| Compound | Space group | Theory | E_form [eV atom⁻¹] |
|---|---|---|---|
| TiAuCuIn | F-43m | MACE-MPA-0 (machine-learned potential) | -0.19 |
| Cd3Hg2Se5 | Imm2 | GGA-PBEsol | -0.41 |